| Crystal | Case | Theory | Remark | Result |
|---|---|---|---|---|
| bare Ag(111) substrate | ordered monolayer of the alkyne C20H38 (R-C≡CH → RCC* + ½ H2, R = octadecyl), areal density 3.97 nm⁻², 2-molecule supercell | rev-vdW-DF2 | - | number of gauche bonds in the tails 0 per cell; mean number of bonds to the surface 3 per molecule; mean bond length from the molecule's C to the surface's Ag 2.30 Å |
| bare NiAl(110) | ordered monolayer of the amine C10H6F17N (R-NH2 → RNH2*, R = 1H,1H,2H,2H-perfluorodecyl), 3.46 molecules per nm², 2 per cell | rev-vdW-DF2 | - | number of gauche bonds in the tails 0 per cell; mean number of bonds to the surface 1 per molecule; mean bond length from the molecule's N to the surface's Al 2.15 Å |
| uncoated TiN(100) substrate | ordered monolayer of the thiol C11H22S (R-SH → RS* + ½ H2, R = undec-10-enyl), areal density 4.48 nm⁻², 2-molecule supercell | rev-vdW-DF2 | - | number of gauche bonds in the tails 0 per cell; mean number of bonds to the surface 1.5 per molecule; mean bond length from the molecule's S to the surface's Ti 2.56 Å |
| clean monoclinic ZrO₂(001) | ordered monolayer of the sulfonic acid C18H38O3S (R-SO3H → RSO3* + H*, R = octadecyl, H* on a surface anion), areal density 3.73 nm⁻², 1-molecule supercell | rev-vdW-DF2 | - | number of gauche bonds in the tails 0 per cell; mean number of bonds to the surface 3 per molecule; mean bond length from the molecule's O to the surface's Zr 2.39 Å |
| bare Nb(110) substrate | ordered monolayer of the phosphonic acid C4H11O3P (R-PO(OH)2 → RPO3H* + ½ H2, R = butyl), areal density 3.72 nm⁻², 2-molecule supercell | rev-vdW-DF2 | - | number of gauche bonds in the tails 0 per cell; mean number of bonds to the surface 3 per molecule; mean bond length from the molecule's O to the surface's Nb 2.26 Å |
| bare Ni(111) substrate | ordered monolayer of the carboxylic acid C12H25NO2 (R-COOH → RCOO* + ½ H2, R = 11-aminoundecyl), areal density 5.5 nm⁻², 2-molecule supercell | rev-vdW-DF2 | - | number of gauche bonds in the tails 0 per cell; mean number of bonds to the surface 2 per molecule; mean bond length from the molecule's O to the surface's Ni 1.95 Å |
| adsorbate-free rutile-type TiO₂(110) | ordered monolayer of the carboxylic acid C19H38O2 (R-COOH → RCOO* + H*, R = octadecyl, H* on a surface anion), areal density 2.61 nm⁻², 1-molecule supercell | rev-vdW-DF2 | sensitive to the slab's thickness | number of gauche bonds in the tails 0 per cell; mean number of bonds to the surface 2 per molecule; mean bond length from the molecule's O to the surface's Ti 2.08 Å |
| adsorbate-free rutile-type GeO₂(110) | ordered monolayer of the alcohol C8H18O (R-OH → RO* + H*, R = octyl, H* on a surface anion), areal density 4.2 nm⁻², 3-molecule supercell | rev-vdW-DF2 | sensitive to the slab's thickness; protons moved, so the layer isn't quite the equation's product | number of gauche bonds in the tails 0 per cell; mean number of bonds to the surface 1 per molecule; mean bond length from the molecule's O to the surface's Ge 1.96 Å |
| hydroxylated rutile SnO2(110), with 4.7 terminal OH and 4.7 bridging OH per nm² | ordered monolayer of the aminosilane C8H21NSi (O-H* + R-SiMe2(NMe2) → O-SiMe2R* + HNMe2, R = butyl), areal density 2.33 nm⁻², 1-molecule supercell | rev-vdW-DF2 | sensitive to the slab's thickness | number of gauche bonds in the tails 0 per cell; mean number of bonds to the surface 1 per molecule; bond length from the molecule's Si to the surface's O 1.69 Å |
| adsorbate-free θ-phase TaN(0001) with Ta as the top layer | ordered monolayer of the phosphonic acid C10H6F17O3P (R-PO(OH)2 → RPO3H* + ½ H2, R = 1H,1H,2H,2H-perfluorodecyl), areal density 2.69 nm⁻², 1-molecule supercell | rev-vdW-DF2 | a packing that reacted further is lower, so the layer may not last | number of gauche bonds in the tails 0 per cell; mean number of bonds to the surface 3 per molecule; mean bond length from the molecule's O to the surface's Ta 2.19 Å |
| bare Co(0001) substrate | ordered monolayer of the phosphonic acid C10H6F17O3P (R-PO(OH)2 → RPO3* + H2, R = 1H,1H,2H,2H-perfluorodecyl), areal density 3.17 nm⁻², 1-molecule supercell | rev-vdW-DF2 | - | number of gauche bonds in the tails 0 per cell; mean number of bonds to the surface 6 per molecule; mean bond length from the molecule's O to the surface's Co 2.15 Å |
| bare MgO(100) | ordered monolayer of the carboxylic acid C5H10O2 (R-COOH → RCOO* + H*, R = butyl, H* on a surface anion), 3.79 molecules per nm², 1 per cell | rev-vdW-DF2 | - | number of gauche bonds in the tails 0 per cell; mean number of bonds to the surface 2 per molecule; mean bond length from the molecule's O to the surface's Mg 2.07 Å |
| uncoated AlN(101̄0) substrate | ordered monolayer of the sulfonic acid C18H38O3S (R-SO3H → RSO3* + H*, R = octadecyl, H* on a surface anion), areal density 4.32 nm⁻², 2-molecule supercell | rev-vdW-DF2 | - | number of gauche bonds in the tails 0 per cell; mean number of bonds to the surface 1.5 per molecule; mean bond length from the molecule's O to the surface's Al 1.85 Å |
| uncoated RuO₂(110) substrate | ordered monolayer of the sulfonic acid C8H18O3S (R-SO3H → RSO3* + H*, R = octyl, H* on a surface anion), areal density 2.55 nm⁻², 1-molecule supercell | rev-vdW-DF2 | r2SCAN+rVV10's magnetism here may be an artefact; without spin, though the layer may be magnetic | number of gauche bonds in the tails 0 per cell; mean number of bonds to the surface 2 per molecule; mean bond length from the molecule's O to the surface's Ru 2.14 Å |
| bare Al(111) substrate | ordered monolayer of the alcohol C18H38O (R-OH → RO* + ½ H2, R = octadecyl), areal density 4.15 nm⁻², 2-molecule supercell | rev-vdW-DF2 | - | number of gauche bonds in the tails 0 per cell; mean number of bonds to the surface 1.5 per molecule; mean bond length from the molecule's O to the surface's Al 1.87 Å |
| bare RuAl(110) | ordered monolayer of the alcohol C10H5F17O (R-OH → RO* + ½ H2, R = 1H,1H,2H,2H-perfluorodecyl), 2.28 molecules per nm², 2 per cell | rev-vdW-DF2 | r2SCAN+rVV10's magnetism here may be an artefact | number of gauche bonds in the tails 0 per cell; mean number of bonds to the surface 3 per molecule; mean bond length from the molecule's O to the surface's Al 1.99 Å; mean bond length from the molecule's O to the surface's Ru 2.35 Å |
| bare Ir(111) | ordered monolayer of the amine C8H19N (R-NH2 → RNH2*, R = octyl), 4.49 molecules per nm², 2 per cell | rev-vdW-DF2 | - | number of gauche bonds in the tails 0 per cell; mean number of bonds to the surface 1 per molecule; mean bond length from the molecule's N to the surface's Ir 2.20 Å |
| bare Rh(111) | ordered monolayer of the phosphonic acid C6H6F9O3P (R-PO(OH)2 → RPO3H* + ½ H2, R = 1H,1H,2H,2H-perfluorohexyl), 2.68 molecules per nm², 1 per cell | rev-vdW-DF2 | - | number of gauche bonds in the tails 0 per cell; mean number of bonds to the surface 2 per molecule; mean bond length from the molecule's O to the surface's Rh 2.14 Å |